Ru(0001) surface carrying 15.9 adsorbed chlorine atoms per nm², with no termination before adsorption, 0.76 nm² slab cell by r2SCAN+rVV10 (remark: a rebuilt layer, which a real surface needn't reach; from a provisional projection) => baseline mean ICOHP per surviving Ru–Ru back bond, prior to modification, surface Ru that goes on to bond 2 added Cl -1.58 eV, post-modification mean ICOHP of surviving Ru-Ru back bonds at surface Ru bonded to 2 added Cl -1.51 eV
amorphous In-Ga-Zn oxide (In:Ga:Zn = 5:1:6), O atom (bonded to 2 In, 1 Ga and 1 Zn; 3.89 Å from the defect) at interstitial H (charge +1; as a hydroxyl; nearest metals Zn at 2.5 Å, Zn at 2.6 Å, In at 2.7 Å, In at 3.0 Å and Zn at 3.3 Å) by r²SCAN (remark: such values missed their lab check; a learned potential made the glass; the sign means little, as η is near 1) => C_Q (e²qQ/h) of ¹⁷O -2.95 MHz, EFG asymmetry parameter η 0.91
Cl-terminated Si(100)-(2×1) (one Cl per dimer atom), C atom (in CH3; bonded to 3 H, and to Si of the surface) of reacted AlMe2Cl (split into CH3AlCl2 (with Cl from the slab, with no bond to the surface) and CH3 (on Si)), 0.85 nm⁻² coverage by r2SCAN on r2SCAN+rVV10 geometries (remark: other products may be lower) => Bader effective charge of carbon in the ground state -0.82 e, Bader charge on C in the core-hole state, including the charge of the hole -1.50 e, adsorbate's uptake of Bader electrons in response to core ionisation (overstates the charge transfer) 0.30
amorphous InGaZnO4, Zn atom (neighbours O at 1.92, 1.93 and 2.01 Å; H at 1.66 Å; nearest metal Zn at 2.93 Å; 1.66 Å from the defect) at interstitial H (charge -1; as H on metal; nearest metals Zn at 1.7 Å, Zn at 1.7 Å, Ga at 2.8 Å, Zn at 3.4 Å and Ga at 3.5 Å) by r²SCAN (remark: such values missed their lab check; a learned potential made the glass; usually not the lowest form at this charge; includes a lasting rearrangement of the glass) => QCC C_Q for Zn-67 10.3 MHz, EFG asymmetry parameter η 0.69
hexagonal TiB2 (space group P6/mmm), Ni interstitial migration by RPBE on r2SCAN geometries (remark: not checked against measurements) => migration energy in the (001) plane 0.38 eV, upper-bound activation energy for migration in three dimensions 1.43 eV
the gas-phase reaction MoMe6 → MoMe5 + Me by a collision-limit estimate on CCSD(T)//PBE0-D3(BJ) (remark: not checked against measurements) => common logarithm of an upper bound on the high-pressure-limit rate constant in s⁻¹ at 200 °C 7.6, common logarithm of an upper bound on the high-pressure-limit rate constant in s⁻¹ at 300 °C 9.8, common logarithm of an upper bound on the high-pressure-limit rate constant in s⁻¹ at 400 °C 11.2
SiGe (F-43m) with B on 3.12% of the Ge sites (7.3×10²⁰ cm⁻³), ordered alloy, periodic array of neutral dopants, at the undoped r2SCAN lattice, no spin-orbit coupling by TASK on r2SCAN geometries (remark: not checked against measurements) => valence-band shift ΔEv relative to the undoped crystal, aligned at the host cores 0.069 eV, spectral weight retained by the valence band edge 99 %, B character of the VBM 1.6 %, ΔE_CBM (doped minus undoped, host cores aligned) 0.042 eV, Bloch character retained by the conduction band edge 98 %, B share of the CB edge 0.4 %
dissociation of adsorbed MoBr into adsorbed Mo and Br on Si-terminated tetragonal MoSi2(112) by harmonic transition-state theory on optB88-vdW//rev-vdW-DF2 (remark: the same calculation in rev-vdW-DF2 missed its lab check on barriers) => lg(k_fwd/s⁻¹) at 200 °C 2.7, lg(k_fwd/s⁻¹) at 300 °C 4.4, lg(k_fwd/s⁻¹) at 400 °C 5.6, log₁₀(k_−1/s⁻¹), reverse step, per site with θ = 1 for each reacting adsorbate, T = 300 °C 10.4